DFT results

Compound, Case, Functional, Remark, Result
elementary step Si2Cl6* → SiCl2SiCl3* + Cl* on CoSi2(111) (Si termination) with CO pre-adsorbed at 3.6 per nm², cell cross-section 1.12 nm^2, harmonic transition-state theory on RPBE//rev-vdW-DF2, "may be too fast, as any rise to the separated fragments isn't counted; the reactant is unbound in this method, so this means little", log10 of the forward rate constant in s⁻¹ at 200 °C -5.2; log10 of the forward rate constant in s⁻¹ at 300 °C -2.1; log10 of the forward rate constant in s⁻¹ at 400 °C 0.1
step in which adsorbed RhCl(PF3)2 and adsorbed B react to give adsorbed Rh(PF3)2 and adsorbed BCl on Rh(100), -, harmonic transition-state theory on rev-vdW-DF2, "this method missed its lab check on barriers; a bond is so stretched that an adsorbate may be little more than its pieces; the barrier may be far too high, as the path may not begin at the reactant's lowest pose", "lg(kf/s⁻¹) at 200 °C, site-normalised, unit coverages 2.9; lg(kf/s⁻¹) at 300 °C, site-normalised, unit coverages 4.6; lg(kf/s⁻¹) at 400 °C, site-normalised, unit coverages 5.8"
the reaction AlH3(N(CH3)3)* → AlH2(N(CH3)3)* + H* on Al/Ni-terminated NiAl(110) precovered with 3.0 (EtCp) per nm², 1.64 nm² cell, harmonic transition-state theory on optB88-vdW//rev-vdW-DF2, "the same calculation in rev-vdW-DF2 missed its lab check on clean surfaces' barriers; may be too fast, as any rise to the separated fragments isn't counted", log10 of the forward rate constant in s⁻¹ at 200 °C 12.2; log10 of the forward rate constant in s⁻¹ at 300 °C 12.4; log10 of the forward rate constant in s⁻¹ at 400 °C 12.5
reaction Ru(EtCp)(dmpd)* + O* → Ru(CH3C(CH2)CHC(CH2)CH2)(EtCp)* + OH* on Ru(10-15) precovered with 5.9 O per nm², "1.69 nm² cell, dmpd: 2,4-dimethylpentadienyl", harmonic transition-state theory on RPBE//rev-vdW-DF2, "the layer rearranges into a higher form than its reference, and a lower one may exist; the barrier may be far too high, as the path may not begin at the reactant's lowest pose; the search may have missed a lower arrangement of the layer; may be too fast, as any rise to the separated fragments isn't counted", "lg(kf/s⁻¹) at 200 °C, site-normalised, unit coverages -17.9; lg(kf/s⁻¹) at 300 °C, site-normalised, unit coverages -12.7; lg(kf/s⁻¹) at 400 °C, site-normalised, unit coverages -9.1"
reaction cyclo[CH(SiCl3)CHCHCHCH]* → cyclo[CH(SiCl2)CHCHCHCH]* + Cl* on Si-terminated Mo5Si3(110), -, harmonic transition-state theory on r²SCAN+rVV10//rev-vdW-DF2, the same calculation in rev-vdW-DF2 missed its lab check on barriers, log10 of the forward rate constant in s⁻¹ at 200 °C 1.5; log10 of the forward rate constant in s⁻¹ at 300 °C 3.5; log10 of the forward rate constant in s⁻¹ at 400 °C 4.9; log10 of the backward rate constant in site⁻¹ s⁻¹ at 300 °C and unit coverages -6.9; log10 of the reactive sticking probability at 300 °C -0.5
AlH2(C5H5)(ads) → AlH(C5H5)(ads) + H(ads) on CoAl(110) with mixed Al/Co termination, -, harmonic transition-state theory on r²SCAN+rVV10//rev-vdW-DF2, "the same calculation in rev-vdW-DF2 missed its lab check on barriers; an adsorbate's ring lies on the surface, and has nearly left its metal; the slab's lower magnetic state isn't used", log10 of the forward rate constant in s⁻¹ at 200 °C 12.8; log10 of the forward rate constant in s⁻¹ at 300 °C 12.9; log10 of the forward rate constant in s⁻¹ at 400 °C 12.9; log10 of the backward rate constant in site⁻¹ s⁻¹ at 300 °C and unit coverages 11.8
Hf(NH2)(HF)F3(ads) → Hf(NH2)F3(ads) + HF(ads) on mixed-terminated (Hf/N) HfN(100), -, harmonic transition-state theory on optB88-vdW//rev-vdW-DF2, the same calculation in rev-vdW-DF2 missed its lab check on barriers; freeing the products takes more than this barrier; a reactant or product has no intact minimum, log10 of the forward rate constant in s⁻¹ at 200 °C 9.9; log10 of the forward rate constant in s⁻¹ at 300 °C 10.4; log10 of the forward rate constant in s⁻¹ at 400 °C 10.8
"elimination of the cyclopentadienyl ligand from surface-bound Al(CH3CH(CH2)CH3)2(cyclopentadienyl), leaving Al(CH3CH(CH2)CH3)2* and cyclopentadienyl* on the Al-terminated (10-11) face of Ni2Al3", -, harmonic transition-state theory on rev-vdW-DF2, "this method missed its lab check on barriers; an adsorbate's ring lies on the surface, and has nearly left its metal", log10 of the forward rate constant in s⁻¹ at 200 °C 9.9; log10 of the forward rate constant in s⁻¹ at 300 °C 10.4; log10 of the forward rate constant in s⁻¹ at 400 °C 10.8
"H2* + I* → HI* + H* at the (111) facet of Al3Sc terminated by both Al and Sc, with 6.0 I per nm² already preadsorbed", cell cross-section 1.16 nm^2, harmonic transition-state theory on rev-vdW-DF2, "this method missed its lab check on clean surfaces' barriers; the barrier may be too high, as the path starts above the reactants' lowest state", "lg(kf/s⁻¹) at 200 °C, site-normalised, unit coverages -1.6; lg(kf/s⁻¹) at 300 °C, site-normalised, unit coverages 0.3; lg(kf/s⁻¹) at 400 °C, site-normalised, unit coverages 1.6; log10 of the backward rate constant in site⁻¹ s⁻¹ at 300 °C and unit coverages 8.4"
"Al(CH3)2Cl* → Al(CH3)2* + Cl* on η2-CuAl(001) (Al/Cu-terminated, axis convention b < c < a)", -, harmonic transition-state theory on optB88-vdW//rev-vdW-DF2, the same calculation in rev-vdW-DF2 missed its lab check on barriers, log10 of the forward rate constant in s⁻¹ at 200 °C 8.6; log10 of the forward rate constant in s⁻¹ at 300 °C 9.4; log10 of the forward rate constant in s⁻¹ at 400 °C 10.0; log10 of the backward rate constant in site⁻¹ s⁻¹ at 300 °C and unit coverages 10.1; log10 of the reactive sticking probability at 300 °C 0.0
"SiI3CH2CHCH2_ad → CH2CHCH2_ad + SiI3_ad on NiSi(010) (Ni/Si-term., b < a < c)", -, harmonic transition-state theory on r²SCAN+rVV10//rev-vdW-DF2, "the same calculation in rev-vdW-DF2 missed its lab check on barriers; only an estimate, as no saddle converged", log10 of the forward rate constant in s⁻¹ at 200 °C 6.2; log10 of the forward rate constant in s⁻¹ at 300 °C 7.6; log10 of the forward rate constant in s⁻¹ at 400 °C 8.6; log10 of the reactive sticking probability at 300 °C 0.0
the reaction MoH2Cp2* → MoHCp2* + H* on Si-terminated tetragonal MoSi2(112) precovered with 3.6 N(CH3)2 per nm², 1.65 nm² cell, harmonic transition-state theory on rev-vdW-DF2, "this method missed its lab check on clean surfaces' barriers; may be too fast, as any rise to the separated fragments isn't counted", log10 of the forward rate constant in s⁻¹ at 200 °C 5.4; log10 of the forward rate constant in s⁻¹ at 300 °C 6.7; log10 of the forward rate constant in s⁻¹ at 400 °C 7.6